DFT results

PBEsol on HSE06 geometries run on monoclinic Ga₂O₃, vacancy–nitrogen complex (Va_{Ga}–N_{O}), charge +3, spin 1/2, on the Ga site with 4 O at a mean 1.84 Å and the O site with 3 Ga at a mean 1.91 Å, about Cs symmetry, nucleus: Ga with 5 O at 1.89 to 2.05 Å, 3.52 Å from the atom with the most spin, mean of 2 alike finished: quadrupole coupling eQVzz/h of ⁶⁹Ga = 27.5 MHz, net spin on the atom (in its Voronoi cell) = 0.007 electrons
r2SCAN on HSE06 geometries run on wurtzite GaN [P6₃mc, hexagonal], vacancy–aluminum complex (Va_{Ga}–Al_{Ga}), charge -1, spin 1, about C1 symmetry, nucleus: Ga with 4 N at 1.92 to 1.96 Å, 1.92 Å from the atom with the most spin, the 2nd highest in isotropic coupling's size of 3 such finished: quadrupole coupling eQVzz/h of ⁶⁹Ga = 11.1 MHz, net spin on the atom (in its Voronoi cell) = -0.006 electrons
r2SCAN on HSE06 geometries run on monoclinic InGaZnO₄ (indium gallium zinc oxide) [P2/m, monoclinic], nitrogen–gallium complex (N_{O}–Ga_{Zn}), Ga and Zn ordered in rows, charge +1, spin 1/2, on the O site with 2 Ga and 2 Zn at a mean 2.03 Å, about Cs symmetry, nucleus: Ga with 3 O at 1.86 to 1.91 Å and 1 N at 1.93 Å, part of the defect, 1.93 Å from the atom with the most spin finished: quadrupole coupling eQVzz/h of ⁶⁹Ga = 17.7 MHz, net spin on the atom (in its Voronoi cell) = -0.008 electrons